Computed values

When the initial uptake of (cyclopentadienyl)tris(dimethylamido)hafnium with no inhibitor on bare Cu(111) versus α-cristobalite SiO2(101) with 4.9 NH2 per nm² (precursor at 10 Pa) is calculated with transition-state theory on optB88-vdW//r²SCAN+rVV10 (no better than guessing on published processes) (remark: r2SCAN+rVV10 missed its lab check on sticking probabilities; first steps on ideal surfaces, not a film's selectivity; the slab has a lower form; this approach missed its lab check on selectivity; uptake on Cu(111) may be too high), the log10 of the uptake rate on Cu(111) over that on aminated cristobalite (150 °C) is 2.6, the log10 of the uptake rate on Cu(111) over that on aminated cristobalite (250 °C) is 2.9 and the log10 of the uptake rate on Cu(111) over that on aminated cristobalite (350 °C) is 2.8.